Crystal  Symmetry  Method  Remark  Energy relative to the Pna21 phase [meV/atom]
ZnCl2  P42/nmc  PBE+D3(BJ)  -  -4.52
fluorite-type SiO2  Fm-3m  rSCAN  doubtful: it includes the strain energy of another functional's geometry  1286
Mg1 N2 Si1  R-3m  PBEsol  -  214.4
Ge1 N2 Zn1  P3m1  vdW-DF-cx  -  189.0
Ga1 Li1 O2  P4/mmm  MACE-MPA-0 (machine-learned potential)  -  225.1
O3 Sc2  R3m  MACE-MPA-0 (machine-learned potential)  -  60.89
Al2 O3  R3m  LDA  doubtful: it includes the strain energy of another functional's geometry  72.51
α-NaFeO2-type LiInSe2  R-3m  r2SCAN  -  64.55